Task: estimate the DFT-r2SCAN result for tetragonal lithium metaborate.
Answer: phonon contribution to the Helmholtz free energy (T = 50 K) 114 meV/atom, phonon contribution to the Helmholtz free energy (T = 100 K) 114 meV/atom, phonon contribution to the Helmholtz free energy (T = 200 K) 111 meV/atom, phonon contribution to the Helmholtz free energy (T = 298 K) 105 meV/atom, phonon contribution to the Helmholtz free energy (T = 600 K) 58 meV/atom and phonon contribution to the Helmholtz free energy (T = 1000 K) -53 meV/atom

Task: estimate the DFT-r2SCAN result for orthorhombic Ti$_{2}$Se in Pnma.
Answer: phonon contribution to the Helmholtz free energy (T = 50 K) 39 meV/atom, phonon contribution to the Helmholtz free energy (T = 100 K) 37 meV/atom, phonon contribution to the Helmholtz free energy (T = 200 K) 24 meV/atom, phonon contribution to the Helmholtz free energy (T = 298 K) 1 meV/atom, phonon contribution to the Helmholtz free energy (T = 600 K) -113 meV/atom and phonon contribution to the Helmholtz free energy (T = 1000 K) -322 meV/atom

Task: estimate the DFT-r2SCAN result for monoclinic zinc metaborate in C2/c.
Answer: phonon contribution to the Helmholtz free energy (T = 50 K) 111 meV/atom, phonon contribution to the Helmholtz free energy (T = 100 K) 111 meV/atom, phonon contribution to the Helmholtz free energy (T = 200 K) 106 meV/atom, phonon contribution to the Helmholtz free energy (T = 298 K) 97 meV/atom, phonon contribution to the Helmholtz free energy (T = 600 K) 41 meV/atom and phonon contribution to the Helmholtz free energy (T = 1000 K) -81 meV/atom

Task: estimate the DFT-r2SCAN result for Zn2SnO4 in Cmmm.
Answer: phonon contribution to the Helmholtz free energy (T = 50 K) 63 meV/atom, phonon contribution to the Helmholtz free energy (T = 100 K) 61 meV/atom, phonon contribution to the Helmholtz free energy (T = 200 K) 51 meV/atom, phonon contribution to the Helmholtz free energy (T = 298 K) 33 meV/atom, phonon contribution to the Helmholtz free energy (T = 600 K) -58 meV/atom and phonon contribution to the Helmholtz free energy (T = 1000 K) -234 meV/atom

Q: What does DFT-r2SCAN give for CaCoN3 in C2/m?
A: The phonon contribution to the Helmholtz free energy (T = 50 K) is 79 meV/atom, the phonon contribution to the Helmholtz free energy (T = 100 K) is 78 meV/atom, the phonon contribution to the Helmholtz free energy (T = 200 K) is 67 meV/atom, the phonon contribution to the Helmholtz free energy (T = 298 K) is 49 meV/atom, the phonon contribution to the Helmholtz free energy (T = 600 K) is -41 meV/atom and the phonon contribution to the Helmholtz free energy (T = 1000 K) is -213 meV/atom.

Task: estimate the DFT-r2SCAN result for cristobalite-type BPO4 in I-4.
Answer: phonon contribution to the Helmholtz free energy (T = 50 K) 121 meV/atom, phonon contribution to the Helmholtz free energy (T = 100 K) 120 meV/atom, phonon contribution to the Helmholtz free energy (T = 200 K) 116 meV/atom, phonon contribution to the Helmholtz free energy (T = 298 K) 108 meV/atom, phonon contribution to the Helmholtz free energy (T = 600 K) 58 meV/atom and phonon contribution to the Helmholtz free energy (T = 1000 K) -56 meV/atom

Q: What does DFT-r2SCAN give for tetragonal TlPrMo$_{2}$O$_{8}$ in P4/nnc?
A: The phonon contribution to the Helmholtz free energy (T = 50 K) is 63 meV/atom, the phonon contribution to the Helmholtz free energy (T = 100 K) is 60 meV/atom, the phonon contribution to the Helmholtz free energy (T = 200 K) is 45 meV/atom, the phonon contribution to the Helmholtz free energy (T = 298 K) is 22 meV/atom, the phonon contribution to the Helmholtz free energy (T = 600 K) is -84 meV/atom and the phonon contribution to the Helmholtz free energy (T = 1000 K) is -280 meV/atom.

Task: estimate the DFT-r2SCAN result for AgRhSnS4 in Imma.
Answer: phonon contribution to the Helmholtz free energy (T = 50 K) 40 meV/atom, phonon contribution to the Helmholtz free energy (T = 100 K) 37 meV/atom, phonon contribution to the Helmholtz free energy (T = 200 K) 22 meV/atom, phonon contribution to the Helmholtz free energy (T = 298 K) -3 meV/atom, phonon contribution to the Helmholtz free energy (T = 600 K) -122 meV/atom and phonon contribution to the Helmholtz free energy (T = 1000 K) -337 meV/atom

Q: What does r2SCAN+rVV10 give for Ba4GeI4 in C2/m?
A: The phonon contribution to the Helmholtz free energy (T = 50 K) is 11 meV/atom, the phonon contribution to the Helmholtz free energy (T = 100 K) is 1 meV/atom, the phonon contribution to the Helmholtz free energy (T = 200 K) is -36 meV/atom, the phonon contribution to the Helmholtz free energy (T = 298 K) is -86 meV/atom, the phonon contribution to the Helmholtz free energy (T = 600 K) is -281 meV/atom and the phonon contribution to the Helmholtz free energy (T = 1000 K) is -601 meV/atom.

Q: What does DFT-r2SCAN give for Li8PbO6 in R-3?
A: The phonon contribution to the Helmholtz free energy (T = 50 K) is 72 meV/atom, the phonon contribution to the Helmholtz free energy (T = 100 K) is 71 meV/atom, the phonon contribution to the Helmholtz free energy (T = 200 K) is 65 meV/atom, the phonon contribution to the Helmholtz free energy (T = 298 K) is 52 meV/atom, the phonon contribution to the Helmholtz free energy (T = 600 K) is -22 meV/atom and the phonon contribution to the Helmholtz free energy (T = 1000 K) is -176 meV/atom.

Task: estimate the DFT-r2SCAN result for Mn2GaAl in Pmmm.
Answer: phonon contribution to the Helmholtz free energy (T = 50 K) 38 meV/atom, phonon contribution to the Helmholtz free energy (T = 100 K) 36 meV/atom, phonon contribution to the Helmholtz free energy (T = 200 K) 22 meV/atom, phonon contribution to the Helmholtz free energy (T = 298 K) -2 meV/atom, phonon contribution to the Helmholtz free energy (T = 600 K) -117 meV/atom and phonon contribution to the Helmholtz free energy (T = 1000 K) -330 meV/atom

Task: estimate the DFT-r2SCAN result for scheelite-type neodymium arsenate.
Answer: phonon contribution to the Helmholtz free energy (T = 50 K) 72 meV/atom, phonon contribution to the Helmholtz free energy (T = 100 K) 71 meV/atom, phonon contribution to the Helmholtz free energy (T = 200 K) 62 meV/atom, phonon contribution to the Helmholtz free energy (T = 298 K) 45 meV/atom, phonon contribution to the Helmholtz free energy (T = 600 K) -39 meV/atom and phonon contribution to the Helmholtz free energy (T = 1000 K) -205 meV/atom

Q: What does DFT-r2SCAN give for BaSrLaBiO6 in Pc?
A: The phonon contribution to the Helmholtz free energy (T = 50 K) is 48 meV/atom, the phonon contribution to the Helmholtz free energy (T = 100 K) is 46 meV/atom, the phonon contribution to the Helmholtz free energy (T = 200 K) is 31 meV/atom, the phonon contribution to the Helmholtz free energy (T = 298 K) is 8 meV/atom, the phonon contribution to the Helmholtz free energy (T = 600 K) is -103 meV/atom and the phonon contribution to the Helmholtz free energy (T = 1000 K) is -307 meV/atom.

Task: estimate the r2SCAN+rVV10 result for AgHg2InTe4 in I-42m.
Answer: phonon contribution to the Helmholtz free energy (T = 50 K) 14 meV/atom, phonon contribution to the Helmholtz free energy (T = 100 K) 4 meV/atom, phonon contribution to the Helmholtz free energy (T = 200 K) -31 meV/atom, phonon contribution to the Helmholtz free energy (T = 298 K) -79 meV/atom, phonon contribution to the Helmholtz free energy (T = 600 K) -268 meV/atom and phonon contribution to the Helmholtz free energy (T = 1000 K) -579 meV/atom

Q: What does r2SCAN+rVV10 give for triclinic C$_{6}$H$_{12}$N$_{6}$O$_{10}$Zn in P$\bar{1}$?
A: The phonon contribution to the Helmholtz free energy (T = 50 K) is 185 meV/atom, the phonon contribution to the Helmholtz free energy (T = 100 K) is 183 meV/atom, the phonon contribution to the Helmholtz free energy (T = 200 K) is 177 meV/atom, the phonon contribution to the Helmholtz free energy (T = 298 K) is 166 meV/atom, the phonon contribution to the Helmholtz free energy (T = 600 K) is 109 meV/atom and the phonon contribution to the Helmholtz free energy (T = 1000 K) is -7 meV/atom.

Q: What does r2SCAN+U give for tetragonal Cr$_{2}$TeO$_{6}$ in P4$_{2}$/mnm?
A: The phonon contribution to the Helmholtz free energy (T = 50 K) is 80 meV/atom, the phonon contribution to the Helmholtz free energy (T = 100 K) is 80 meV/atom, the phonon contribution to the Helmholtz free energy (T = 200 K) is 75 meV/atom, the phonon contribution to the Helmholtz free energy (T = 298 K) is 63 meV/atom, the phonon contribution to the Helmholtz free energy (T = 600 K) is -5 meV/atom and the phonon contribution to the Helmholtz free energy (T = 1000 K) is -149 meV/atom.

Q: What does DFT-r2SCAN give for hexagonal Cs$_{3}$Ir$_{2}$H$_{9}$ in P6$_{3}$/mmc?
A: The phonon contribution to the Helmholtz free energy (T = 50 K) is 137 meV/atom, the phonon contribution to the Helmholtz free energy (T = 100 K) is 132 meV/atom, the phonon contribution to the Helmholtz free energy (T = 200 K) is 117 meV/atom, the phonon contribution to the Helmholtz free energy (T = 298 K) is 97 meV/atom, the phonon contribution to the Helmholtz free energy (T = 600 K) is 10 meV/atom and the phonon contribution to the Helmholtz free energy (T = 1000 K) is -150 meV/atom.

Q: What does DFT-r2SCAN give for Na3Sn2ClF6 in R-3c?
A: The phonon contribution to the Helmholtz free energy (T = 50 K) is 38 meV/atom, the phonon contribution to the Helmholtz free energy (T = 100 K) is 34 meV/atom, the phonon contribution to the Helmholtz free energy (T = 200 K) is 16 meV/atom, the phonon contribution to the Helmholtz free energy (T = 298 K) is -12 meV/atom, the phonon contribution to the Helmholtz free energy (T = 600 K) is -139 meV/atom and the phonon contribution to the Helmholtz free energy (T = 1000 K) is -365 meV/atom.

Q: What does r2SCAN+U give for rhombohedral NaNiAsO$_{4}$ in R$\bar{3}$?
A: The phonon contribution to the Helmholtz free energy (T = 50 K) is 67 meV/atom, the phonon contribution to the Helmholtz free energy (T = 100 K) is 65 meV/atom, the phonon contribution to the Helmholtz free energy (T = 200 K) is 54 meV/atom, the phonon contribution to the Helmholtz free energy (T = 298 K) is 35 meV/atom, the phonon contribution to the Helmholtz free energy (T = 600 K) is -58 meV/atom and the phonon contribution to the Helmholtz free energy (T = 1000 K) is -237 meV/atom.

Q: What does DFT-r2SCAN give for Mn3GaVSe8 in R3m?
A: The phonon contribution to the Helmholtz free energy (T = 50 K) is 27 meV/atom, the phonon contribution to the Helmholtz free energy (T = 100 K) is 22 meV/atom, the phonon contribution to the Helmholtz free energy (T = 200 K) is 1 meV/atom, the phonon contribution to the Helmholtz free energy (T = 298 K) is -32 meV/atom, the phonon contribution to the Helmholtz free energy (T = 600 K) is -177 meV/atom and the phonon contribution to the Helmholtz free energy (T = 1000 K) is -428 meV/atom.

Q: What does DFT-r2SCAN give for cubic Ti$_{2}$Rh$_{6}$B in Fm$\bar{3}$m?
A: The phonon contribution to the Helmholtz free energy (T = 50 K) is 42 meV/atom, the phonon contribution to the Helmholtz free energy (T = 100 K) is 40 meV/atom, the phonon contribution to the Helmholtz free energy (T = 200 K) is 25 meV/atom, the phonon contribution to the Helmholtz free energy (T = 298 K) is 1 meV/atom, the phonon contribution to the Helmholtz free energy (T = 600 K) is -116 meV/atom and the phonon contribution to the Helmholtz free energy (T = 1000 K) is -328 meV/atom.

Q: What does DFT-r2SCAN give for tetragonal gallium monoxide in P4$_{1}$2$_{1}$2?
A: The phonon contribution to the Helmholtz free energy (T = 50 K) is 63 meV/atom, the phonon contribution to the Helmholtz free energy (T = 100 K) is 61 meV/atom, the phonon contribution to the Helmholtz free energy (T = 200 K) is 50 meV/atom, the phonon contribution to the Helmholtz free energy (T = 298 K) is 31 meV/atom, the phonon contribution to the Helmholtz free energy (T = 600 K) is -63 meV/atom and the phonon contribution to the Helmholtz free energy (T = 1000 K) is -243 meV/atom.

Q: What does r2SCAN+rVV10 give for rhombohedral Sr$_{6}$P$_{3}$N in R$\bar{3}$?
A: The phonon contribution to the Helmholtz free energy (T = 50 K) is 29 meV/atom, the phonon contribution to the Helmholtz free energy (T = 100 K) is 25 meV/atom, the phonon contribution to the Helmholtz free energy (T = 200 K) is 4 meV/atom, the phonon contribution to the Helmholtz free energy (T = 298 K) is -28 meV/atom, the phonon contribution to the Helmholtz free energy (T = 600 K) is -169 meV/atom and the phonon contribution to the Helmholtz free energy (T = 1000 K) is -415 meV/atom.

Q: What does r2SCAN+U give for tetragonal MgMnInO$_{4}$ in P4$_{1}$22?
A: The phonon contribution to the Helmholtz free energy (T = 50 K) is 66 meV/atom, the phonon contribution to the Helmholtz free energy (T = 100 K) is 65 meV/atom, the phonon contribution to the Helmholtz free energy (T = 200 K) is 58 meV/atom, the phonon contribution to the Helmholtz free energy (T = 298 K) is 43 meV/atom, the phonon contribution to the Helmholtz free energy (T = 600 K) is -38 meV/atom and the phonon contribution to the Helmholtz free energy (T = 1000 K) is -202 meV/atom.